Simulation summary

| formula | space group | theory | result |
|---|---|---|---|
| B2CeRu | Pnma | r²SCAN | density 8.52 g/cm3; atomization energy per atom 6.28 eV/atom; electronic DOS g(EF) 0.21 per eV per atom |
| Se5UY | Pmmn | r²SCAN | density 7.43 g/cm3; energy relative to competing phases 73 meV atom⁻¹; atomization energy per atom 4.60 eV/atom; electronic DOS g(EF) 0.23 per eV per atom |
| Bi2O6TiZn | I4mm | r2SCAN+rVV10 | density 7.96 g/cm3; energy relative to competing phases 49 meV atom⁻¹; atomization energy per atom 4.88 eV/atom |
| Cs2F6RbY | Fm-3m | r²SCAN | density 4.09 g/cm3; energy relative to competing phases 11 meV atom⁻¹; atomization energy per atom 4.72 eV/atom |
| Ga2Mn | I4/mmm | r2SCAN+rVV10 | density 7.02 g/cm3; energy relative to competing phases 41 meV atom⁻¹; atomization energy per atom 3.33 eV/atom; electronic DOS g(EF) 0.35 per eV per atom |
| CoGeMn | P4/nmm | r²SCAN | density 7.57 g/cm3; atomization energy per atom 3.97 eV/atom; electronic DOS g(EF) 0.555 per eV per atom |
| Li2Rb2S4Si | C222 | GGA-PBE | density 2.44 g/cm3; energy relative to competing phases -17 meV atom⁻¹; atomization energy per atom 3.62 eV/atom |
| Mn3Zn2Al | P-3m1 | r²SCAN | density 6.33 g/cm3; energy relative to competing phases 36 meV atom⁻¹; atomization energy per atom 2.85 eV/atom; electronic DOS g(EF) 0.32 per eV per atom |
| CrO7P2 | C2 | r2SCAN+rVV10 | density 3.50 g/cm3; energy relative to competing phases 18 meV atom⁻¹; atomization energy per atom 5.36 eV/atom; electronic DOS g(EF) 0.17 per eV per atom |
| F2MnNa2O4S | C2/m | r²SCAN | density 3.13 g/cm3; energy relative to competing phases 16 meV atom⁻¹; atomization energy per atom 4.38 eV/atom |
| NbNi4Sb | F-43m | GGA-PBE | density 9.27 g/cm3; energy relative to competing phases 191 meV atom⁻¹; atomization energy per atom 4.89 eV/atom; electronic DOS g(EF) 1.08 per eV per atom |
| LaTcO2N | Pmc21 | r²SCAN | density 7.48 g/cm3; atomization energy per atom 6.23 eV/atom; electronic DOS g(EF) 0.293 per eV per atom |
| K6Mn2Mo5O20 | P1 | r2SCAN+U | density 3.25 g/cm3; energy relative to competing phases 45 meV atom⁻¹ |
| F5GeLu | P2_1 | GGA-PBE | density 5.11 g/cm3; energy relative to competing phases 19 meV atom⁻¹; atomization energy per atom 5.13 eV/atom |
| NiSc2Y | Pnma | GGA-PBE | density 4.37 g/cm3; energy relative to competing phases 20 meV atom⁻¹; atomization energy per atom 4.55 eV/atom; electronic DOS g(EF) 1.29 per eV per atom |
| CuNi2TeO6 | C2/m | r²SCAN | density 5.88 g/cm3; atomization energy per atom 4.26 eV/atom |